DFT results

| crystal | space group | method | remark | result |
|---|---|---|---|---|
| GaB$_2$NAs$_2$ | P3m1 | hybrid DFT (HSE06) | - | calculated band gap 0.9 eV |
| hafnium tin sulfide HfSn$_2$S$_6$ | P-31m | DFT (r2SCAN) | doubtful: it includes the strain energy of another functional's geometry | energy of formation -0.9 eV/atom |